First-principles data

1. CsNa2PO4 (I-42m), on the lattice of CsNa2VO4: HSE06 hybrid DFT average electron effective mass 0.46 mₑ
2. Pb₅S₂SeTe₂ (I4mm, tetragonal), +1.6% biaxial strain in the (110) plane: r2SCAN meta-GGA average electron effective mass 1.33 mₑ
3. Sr2Ta2O7 (Cmc21): DFT-LDA average electron effective mass 0.66 mₑ
4. CuAuAl2S4 (I-4), at 2 GPa: DFT (PBEsol) average electron effective mass 0.19 mₑ
5. NaAuO2 (Cmcm), +2% uniaxial strain along [010]: AM05 average electron effective mass 0.77 mₑ
6. K₂Sn₄SeS₇ (P1, triclinic), +1% biaxial strain in the (010) plane: r2SCAN meta-GGA average electron effective mass 0.77 mₑ
7. zinc-blende AlAs (F-43m): SCAN average electron effective mass 0.31 mₑ; vs measured: electron mass 0.35 m_e (zincblende, X minimum)
8. Ag₃TaSSe₃ (R3m, rhombohedral), +2% biaxial strain in the (11-20) plane, other dimensions held: r2SCAN meta-GGA average electron effective mass 0.49 mₑ
9. Al₄PAsSb₂ (Cm, monoclinic), +1.5% uniaxial strain along [001]: DFT (PBEsol) (remark: doubtful) average electron effective mass 0.33 mₑ
10. SrNb₂O₆ (P-31m, trigonal), -0.8% biaxial strain in the (0001) plane: DFT (PBEsol) average electron effective mass 1.41 mₑ
11. PbCd₃S₄ (Pm, monoclinic), +1.5% biaxial strain in the (001) plane: LAK average electron effective mass 0.31 mₑ
12. Cs₂InH₅ (P4/mmm, tetragonal), +2% uniaxial strain along [110], other dimensions held: BLYP average electron effective mass 0.42 mₑ
13. H₂AlCl₅ (P1, triclinic): rev-vdW-DF2 average electron effective mass 0.49 mₑ
14. Ag2ZnSiS4 (Pc), -1.5% uniaxial strain along [010]: DFT (PBEsol) average electron effective mass 0.19 mₑ
15. NaAg₃HfTe₄ (P-43m, cubic): DFT-LDA average electron effective mass 0.42 mₑ
16. Zn₂AlNS₂ (Cmc2₁, orthorhombic): HSE06 hybrid DFT average electron effective mass 0.23 mₑ